Calculated properties

Si: silicon with 1 Al and 1 F added, in charge state +1, structure 7fee18 by PBEsol => total energy change from the initial state -0.19 eV
HfO2 (monoclinic) defect structure 613417 (atoms added: 1 Al, atoms removed: 1 Hf and 2 O, charge: +1) by r2SCAN meta-GGA => total energy change from the initial state -0.18 eV
Al2O3: α-Al2O3 with 1 Hf, 2 O and 1 H added, and 1 Al removed, in charge state +2, structure 2e8664 by PBEsol => total energy change from the initial state -0.81 eV
Ge: germanium with 3 O added, structure 4ce5cf by PBEsol => total energy change from the initial state -4.47 eV
SiO2: α-quartz with 1 F, 1 N and 3 H added, in charge state −1, structure b95be7 by r2SCAN meta-GGA => total energy change from the initial state -0.92 eV
SiC: 4H-SiC with 1 C, 2 N and 1 P added, and 3 Si removed, structure 9ea45c by PBEsol => total energy change from the initial state -1.56 eV
MoS2: monolayer MoS2 with 1 Mo and 2 S removed, structure f53725 by PBEsol => total energy change from the initial state 1.57 eV
AlN: AlN with 1 C and 2 O added, and 2 N removed, structure 382cfc by PBEsol => total energy change from the initial state -1.02 eV
WSe2: monolayer WSe2 with 3 Si added and 2 Se removed, structure 285c5d by r2SCAN meta-GGA => total energy change from the initial state -1.62 eV
MgO: MgO with 2 B, 1 C and 1 O added, and 2 Mg removed, in charge state +1, structure 8bc9db by r2SCAN meta-GGA => total energy change from the initial state -0.83 eV
ZrO2: monoclinic ZrO2 with 1 H added, in charge state +1, structure 49d27b by PBEsol => total energy change from the initial state -0.46 eV
Cu: the Cu(111) surface with 1 O and 1 Si added, structure 2f30c5 by PBEsol => total energy change from the initial state -0.04 eV